First-principles data

With r2SCAN meta-GGA, we obtain for TiVFe4Ge2 [R-3m] a net magnetization of 0.00 μ_B/atom. With r2SCAN meta-GGA, we obtain for Ba2Pd(PO4)2 [No. 12] a shear modulus G of 25 GPa and a Young's modulus of 67 GPa.